Computed values

Within r2SCAN, interstitial N in a stack of monoclinic HfO2(001) between Ti3AlC(001) electrodes (in the electrode's outer plane at interface 1, 7.5×10¹³ per cm²) (remark: one site in one model) is found to have a d$_{min}$ of the N atom (bond to Al) of 2 Å and an atoms-in-molecules (AIM) net charge on the nitrogen atom of -2.20 e.